r²SCAN+rVV10 predicts that BiSbSeTe2 (#12) (remark: doubtful: it includes the strain energy of another functional's geometry) has a formation enthalpy of -0.26 eV per atom. PBEsol+D3 gives ordered In0.75Ga0.25P (#215) a formation enthalpy of -0.25 eV per atom. PET-OMAD-S (machine-learned potential) predicts that ordered CaAs0.5P2.5 (#8) has a formation enthalpy of -0.65 eV per atom. PBE+D4 predicts that In2Al2Se3Te3 (#6) (remark: doubtful: it includes the strain energy of another functional's geometry) has a formation enthalpy of -0.51 eV per atom. When Ni2Si (Pnma) is measured, the formation enthalpy is -144 kJ/mol, or -0.497 eV/atom (298 K). PBEsol predicts that orthorhombic dinickel silicide has a formation enthalpy of -0.63 eV per atom. PBE+D3(BJ) predicts that TiSn2Se6 (#164) has a formation enthalpy of -0.58 eV per atom. r²SCAN+rVV10 gives a free-standing 2D crystal of Ge2Bi2Se5 (#164) (1-layer) a formation enthalpy of -0.28 eV per atom. PBE+D3(BJ) gives a free-standing 2D crystal of TaWS4 (#12) (1-layer) a formation enthalpy of -0.96 eV per atom. PBE gives NaScAg2AsP (P321) a formation enthalpy of -0.54 eV per atom. r²SCAN predicts that Li2MnTa3O8 (#160) (remark: doubtful: it includes the strain energy of another functional's geometry) has a formation enthalpy of -2.56 eV per atom. PBEsol predicts that TiVO4 (#119) has a formation enthalpy of -2.69 eV per atom. PBE gives Ti2ZrVO8 (#21) a formation enthalpy of -2.91 eV per atom. PBEsol+D3 predicts that PbSiCS (#160) has a formation enthalpy of 0.42 eV per atom. PBEsol predicts that MnCoGe2 (#191) has a formation enthalpy of -0.23 eV per atom. When BaSi2 (Pnma) is measured, the formation enthalpy is -36.6 kcal/mol (298 K). PBEsol gives BaSi2 (barium disilicide) (#62) a formation enthalpy of -0.38 eV per atom. PBE predicts that ordered KCl0.6Br0.4 (#71) (remark: doubtful: it includes the strain energy of another functional's geometry) has a formation enthalpy of -2.05 eV per atom.